First-principles data

1. WS₂ with 10^20.55 niobium dopant atoms per cubic centimetre, synthesized at 900 °C with the anion share set to 0.8: our DFT code (r2SCAN) log10 of the holes per cm³ 20.55, acceptor level 0.110 eV, supersaturation -0.132 eV
2. ZnTe with 10^19.4 nitrogen dopant atoms per cubic centimetre, synthesized at 300 °C with the anion share set to 0.31: our DFT code (r2SCAN) log10 of the holes per cm³ 17.73, log10 of the compensating charge per cm³ 19.09, supersaturation 0.920 eV
3. 1000 °C-grown GaP + 10% GaAs alloy (anion share 0.6, Be dopant at 10^18.7 atoms/cm³): VASP (PBEsol with hybrid band edges) log10 of the holes per cm³ 18.69, supersaturation -0.407 eV
4. GaP, doped with 10^17 cm⁻³ Cd, grown at 900 °C with anion share 0: VASP (PBEsol) log10 of the holes per cm³ 16.97, supersaturation -0.287 eV
5. aluminum-doped 4H-SiC with a doping concentration of 10^19.95 cm⁻³, grown at 2200 °C, an anion share of 1 and a hydrogen pressure of 10^−1 bar: HSE06 defect energies in mass action (remark: hydrogen from H2 or its compound with the anion, whichever gives it the lower chemical potential) log10 of the holes per cm³ 18.85, supersaturation -0.325 eV
6. GaAs with 30% AlAs, doped with 10^19.8 cm⁻³ Be and 10^19.45 cm⁻³ Te, grown at 900 °C with anion share 0.6: VASP (PBEsol with hybrid band edges) log10 of the holes per cm³ 19.38, log10 of the solubility per cm³ 20.21, supersaturation -0.155 eV
7. Ge grown at 900 °C and doped with Ga to 10^20.06 cm⁻³: HSE (25% exact exchange in Si, 33% in Ge) defect energies in mass action log10 of the holes per cm³ 20.06, log10 of the solubility per cm³ 20.72
8. GaAs with 10^19.12 zinc dopant atoms per cubic centimetre, synthesized at 1000 °C with the anion share set to 0.2: our DFT code (r2SCAN) log10 of the holes per cm³ 19.12, log10 of the solubility per cm³ 20.45, supersaturation -0.724 eV
9. WS2 with 20% MoS2, doped with 10^16.8 cm⁻³ Ta, grown at 800 °C with anion share 1 and 10^−4 bar of hydrogen, annealed at 675 °C: VASP (PBEsol with hybrid band edges) (remark: hydrogen from H2 or its compound with the anion, whichever gives it the lower chemical potential) log10 of the holes per cm³ 16.09, supersaturation -1.19 eV
10. GaP with 10^18.3 beryllium dopant atoms per cubic centimetre, synthesized at 900 °C with the anion share set to 0.6: VASP (PBEsol with hybrid band edges) log10 of the holes per cm³ 18.19, acceptor level 0.0392 eV, log10 of the compensating charge per cm³ 16.25, supersaturation -0.403 eV
11. BAs with 10^18.65 beryllium dopant atoms per cubic centimetre, synthesized at 900 °C with the anion share set to 0.24: HSE (25% exact exchange, 33% in cubic BN) defect energies in mass action log10 of the holes per cm³ 18.60, log10 of the solubility per cm³ 19.05, supersaturation -0.191 eV
12. solid solution of 50 mol% GaP in GaAs, Zn-doped at a level of 10^17.45 cm⁻³, grown under hydrogen (10^−1 bar, 550 °C, anion share 0.45) and thermally annealed at 550 °C: VASP (PBEsol) log10 of the holes per cm³ 17.40, supersaturation -0.765 eV